Simulation summary

PBE+D3(BJ) gives orthorhombic Sb<sub>2</sub>Se<sub>3</sub> (Pnma, orthorhombic) a first-shell Sb bond distance (max.) of 3.109 Å.
PBE predicts that β-SiC ((001) in-plane biaxial strain of +1.5%, no out-of-plane cell relaxation) has an electron effective mass m* of 0.30 m_e. In experiments on unstrained SiC (zincblende, F-43m), the electron mass is 0.31 m_e.
PBE+D3(BJ) gives monoclinic ordered W<sub>0.25</sub>Mo<sub>0.75</sub>S<sub>2</sub> (Pm, monoclinic) a mean atomic volume of 17.5 Å3/atom.
HSE06@PBE predicts that a 2D slab of AgP<sub>2</sub>BiSe<sub>6</sub> (biaxial in-plane strain ε = -3%) has a calculated VBM–CBM gap of 2.43 eV.
PBEsol gives ZrSi3C2Ge2 (P3m1) a heat of formation of 0.04 eV/atom.
rev-vdW-DF2 predicts that delta-TaN (Fm-3m, cubic) (remark: doubtful) has an average DOS within approximately ±0.2 eV of the Fermi level of 0.378 states/eV per atom.
r2SCAN predicts that Ba2LaRuO6 (C2/m) has a net magnetic moment μ of 0.30 μB/atom.
LDA predicts that trigonal ordered Na<sub>0.5</sub>Li<sub>2.5</sub>Bi (P3m1, trigonal) (remark: doubtful) has an electron effective mass m* of 0.08 m_e.
PBE gives monoclinic platinum nickel silicide PtNi<sub>3</sub>Si<sub>4</sub> (Pm, monoclinic) a mean atomic volume of 13.0 Å3/atom.
PBEsol predicts that trigonal intermetallic CoPd<sub>3</sub>Cu<sub>2</sub>Sn<sub>6</sub> (P-3m1, trigonal) has a unit cell dimension a of 4.050 Å, a lattice constant c of 15.77 Å, a ρ of 9.028 g/cc, an average nearest-neighbor distance of 2.613 Å, a minimum first-shell coordination distance d<sub>min</sub> of Co of 2.467 Å and a first-shell Co bond distance (max.) of 2.598 Å.
HSE06 gives monoclinic tantalum vanadium oxide Ta<sub>3</sub>VO<sub>10</sub> (Pm, monoclinic) (at a pressure of 5 GPa) a calculated VBM–CBM gap of 2.98 eV.
PBE predicts that trigonal Al<sub>8</sub>N<sub>5</sub>P<sub>3</sub> (P3m1, trigonal) has a heat of formation of -0.82 eV/atom.
PBE gives Sr2Ca2Bi2O (Imm2) a harmonic average of the effective mass of holes over crystal directions of 0.171 m_e.
PBE+D3(BJ) gives trigonal ReWSSe<sub>3</sub> (P3m1, trigonal) an average DOS within approximately ±0.2 eV of the Fermi level of 0.579 states/eV per atom, a DOS spin polarization near E<sub>F</sub> of 12.04 % and a highest spin moment of any atom of 0.274 μ_B.
PBEsol predicts that rhombohedral manganese iron oxide MnFeO<sub>3</sub> (R3c, rhombohedral) (at a pressure of 6 GPa) has a unit cell dimension a of 4.673 Å, a lattice constant c of 13.43 Å, a ρ of 6.228 g/cc, an average nearest-neighbor distance of 1.867 Å, a minimum first-shell coordination distance d<sub>min</sub> of O of 1.863 Å and a first-shell O bond distance (max.) of 1.951 Å. As measured, MnFeO3 (bixbyite, Ia-3) at ambient pressure has a density of 4.945 g/cm³.
PBEsol predicts that InGaAlSb3 (Cm) (started as Cm (form 2)) has a calculated direct band gap of 0.268 eV.
SevenNet-l3i5 (machine-learned potential) gives cubic intermetallic Fe<sub>2</sub>IrGa (Fm-3m, cubic) (remark: without LO-TO splitting) a highest Γ-point phonon frequency of 185 1/cm.
Tersoff (force field) gives monoclinic ordered Ge<sub>0.4</sub>Si<sub>0.6</sub> (C2/m, monoclinic) ((001) in-plane biaxial strain of +2%, no out-of-plane cell relaxation) a ΔE vs. the undeformed cell of 10.67 meV atom⁻¹ and a mean in-plane stress σ<sub>∥</sub> (positive = tensile) of 3.889 GPa.
PBEsol predicts that trigonal scandium gallium oxide ScGa<sub>3</sub>O<sub>6</sub> (P-3m1, trigonal) (lattice fixed to that of ScIn<sub>3</sub>O<sub>6</sub>) (remark: doubtful) has a harmonic average of the effective mass of holes over crystal directions of 1.772 m_e.
PBE gives wurtzite AlSb (P6<sub>3</sub>mc, hexagonal) a lowest optical phonon frequency at Γ (imaginary shown as negative) of 47.51 1/cm.
PBEsol gives tetragonal Zn<sub>2</sub>V<sub>6</sub>CSe (P4/mmm, tetragonal) (lattice fixed to that of Mn<sub>6</sub>Zn<sub>2</sub>CSe) a net magnetic moment μ of 0.12 μB/atom.
PBEsol gives a sheet of CrNbSe4 a unit cell dimension a of 3.417 Å, a b-axis lattice constant of 5.787 Å, an average nearest-neighbor distance of 2.489 Å, a thickness between the outermost atoms of 3.261 Å, a minimum first-shell coordination distance d<sub>min</sub> of Cr of 2.474 Å and a first-shell Cr bond distance (max.) of 2.480 Å.
r2SCAN gives RbZn4As3 (P4/mmm) (-0.75% biaxial strain in the (001) plane) (remark: without LO-TO splitting) a highest Γ-point phonon frequency of 236 1/cm.
LDA predicts that hexagonal ordered W<sub>0.5</sub>Mo<sub>0.5</sub>Co<sub>3</sub> (P-6m2, hexagonal) ((0001) in-plane biaxial strain of -1%) has an average DOS within approximately ±0.2 eV of the Fermi level of 0.997 states/eV per atom, a DOS spin polarization near E<sub>F</sub> of 0.70 % and a highest spin moment of any atom of 0.156 μ_B.